InBP2 in R3m, (11-20) surface, 7.3 Å film by optB88-vdW (remark: doubtful: it includes the strain energy of another functional's geometry) -> E<sub>surf</sub> 0.22 J/m2
tetragonal SnP (110), 5.4 Å film by LDA (remark: doubtful: it includes the strain energy of another functional's geometry) -> E<sub>surf</sub> 0.57 J/m2
rutile HfO2 in P42/mnm, (001) surface, 11.2 Å film by PBE (remark: doubtful: it includes the strain energy of another functional's geometry) -> E<sub>surf</sub> 2.06 J/m2
ordered Sc<sub>0.8</sub>In<sub>0.2</sub>N (110) in I4/mmm, #139, 6.8 Å film by PBE -> E<sub>surf</sub> 1.05 J/m2
scheelite LaNbO<sub>4</sub> (001), 11.7 Å film by PET-OMAD-S (machine-learned potential) -> E<sub>surf</sub> 0.37 J/m2
TiVO4 in Cmmm, (010) surface, 13.2 Å film by PW91 (remark: doubtful: it includes the strain energy of another functional's geometry) -> E<sub>surf</sub> 0.32 J/m2
Pb2SSe in P4mm, (110) surface, 12.3 Å film by PBE -> E<sub>surf</sub> 0.15 J/m2
PdNi (10-10) in P-3m1, #164, 4.6 Å film by MACE-MPA-0 (machine-learned potential) -> E<sub>surf</sub> 1.39 J/m2
Ni<sub>3</sub>Sn<sub>4</sub> (001) in C2/m, #12, 5.0 Å film by MACE-MPA-0 (machine-learned potential) -> E<sub>surf</sub> 0.80 J/m2
C54 TiGe2 in Fddd, (001) surface, 8.8 Å film by PBE -> E<sub>surf</sub> 1.52 J/m2
LaNi<sub>2</sub>Ge<sub>2</sub> (100) in I4/mmm, #139, 6.2 Å film by PW91 (remark: doubtful: it includes the strain energy of another functional's geometry) -> E<sub>surf</sub> 1.40 J/m2
Ga<sub>4</sub>AlPAs<sub>4</sub> (010) in Cm, #8, 4.0 Å film by PBEsol -> E<sub>surf</sub> 0.61 J/m2
TiAu<sub>2</sub> (001) in I4/mmm, #139, 16.9 Å film by PBEsol -> E<sub>surf</sub> 1.96 J/m2
MgAl2 in P-3m1, (0001) surface, 14.3 Å film by EAM (force field) -> E<sub>surf</sub> 0.62 J/m2
ordered Mg<sub>0.5</sub>Cd<sub>0.5</sub>S (11-20) in P3m1, #156, 6.1 Å film by PBE (remark: doubtful: it includes the strain energy of another functional's geometry) -> E<sub>surf</sub> 0.47 J/m2
Cs2AuCuO2 in C2/m, (010) surface, 8.7 Å film by r²SCAN -> E<sub>surf</sub> 0.26 J/m2
MnNiAl (11-20) in P6<sub>3</sub>/mmc, #194, 6.2 Å film by SevenNet-l3i5 (machine-learned potential) -> E<sub>surf</sub> 1.84 J/m2
LaTaN<sub>2</sub>O (110) in Fmmm, #69, 8.4 Å film by PBEsol -> E<sub>surf</sub> 1.34 J/m2
Zn6SeTe5 in C2, (100) surface, 19.1 Å film by PBE (remark: doubtful: it includes the strain energy of another functional's geometry) -> E<sub>surf</sub> 0.22 J/m2
Ag<sub>2</sub>F (10-10) in P-3m1, #164, 7.5 Å film by SevenNet-l3i5 (machine-learned potential) -> E<sub>surf</sub> 0.60 J/m2
Al<sub>2</sub>Cu (010) in Cmcm, #63, 5.8 Å film by PBEsol -> E<sub>surf</sub> 1.30 J/m2
RhIrO4 in Cmmm, (100) surface, 9.6 Å film by PBE -> E<sub>surf</sub> 1.51 J/m2
Ni in Fm-3m, (001) surface, 10.6 Å film by PET-OMat-S (machine-learned potential) -> E<sub>surf</sub> 2.44 J/m2; vs expt.: Ni (Fm-3m): mean surface energy = 1.9 J/m² (solid-vapour, near melting point)
In<sub>2</sub>AlSb<sub>2</sub>As (11-20) in P3m1, #156, 4.4 Å film by PBEsol -> E<sub>surf</sub> 0.43 J/m2
Ta2O5 in Cmmm, (010) surface, 19.5 Å film by PBEsol -> E<sub>surf</sub> 0.76 J/m2
chalcopyrite AgInSe<sub>2</sub> (110), 12.9 Å film by PBEsol+D3(BJ)-ATM -> E<sub>surf</sub> 0.54 J/m2
In3PAsSb in P3m1, (11-20) surface, 8.9 Å film by PBE+D3 (remark: doubtful: it includes the strain energy of another functional's geometry) -> E<sub>surf</sub> 0.57 J/m2
In2CO in P3m1, (11-20) surface, 5.5 Å film by SevenNet-l3i5 (machine-learned potential) -> E<sub>surf</sub> 0.99 J/m2
VMo<sub>4</sub> (010) in Fmmm, #69, 6.7 Å film by MACE-MPA-0 (machine-learned potential) -> E<sub>surf</sub> 2.85 J/m2
CuCrSe<sub>2</sub> (11-20) in R3m, #160, 5.5 Å film by SevenNet-l3i5 (machine-learned potential) -> E<sub>surf</sub> 0.44 J/m2
rock-salt ZrC (001) in Fm-3m, #225, 18.8 Å film by PET-OMat-S (machine-learned potential) -> E<sub>surf</sub> 1.56 J/m2; vs expt.: ZrC (Fm-3m): mean surface energy = 0.9 J/m²
Ga2AsSb in P3m1, (11-20) surface, 4.2 Å film by PBE -> E<sub>surf</sub> 0.33 J/m2